Within PBEsol on HSE06 geometries, an Y atom occupying an Al lattice site complexed with a Ti atom occupying an Al lattice site in wurtzite aluminum nitride in No. 186 (charge 0, spin 1/2, about Cs symmetry, nucleus: Ti with 4 N at 1.96 to 2.05 Å, part of the defect and with the most spin) (remark: transition-metal guests' couplings missed their lab check; the orbital term is left out, and may be large) is found to have an axial ⁴⁷Ti hyperfine coupling b (A∥ = a + 2b) of 11.0 MHz.

Within DFT-HSE06, a Ti atom occupying a Hf lattice site complexed with a Ga atom occupying a Hf lattice site in HZO in No. 7 (polar orthorhombic phase, Hf and Zr in alternate (001) planes, charge 0, spin 1/2, about C1 symmetry, nucleus: Ti with 7 O at 1.85 to 2.38 Å, part of the defect, 1.85 Å from the atom with the most spin) (remark: transition-metal guests' couplings missed their lab check; a lower, rearranged state exists; the orbital term is left out, and may be large) is found to have an axial ⁴⁷Ti hyperfine coupling b (A∥ = a + 2b) of 0.25 MHz.

Mg on Ti's site next to a vacancy of O in rutile TiO2 in P42/mnm (charge -1, spin 1/2, about C1 symmetry, nucleus: Ti with 6 O at 1.97 to 2.05 Å, with the most spin) was studied in DFT-HSE06 (remark: hardly checked against measurements for such a metal; the orbital term is left out, and may be large), where its axial ⁴⁷Ti hyperfine coupling b (A∥ = a + 2b) equals 14.0 MHz.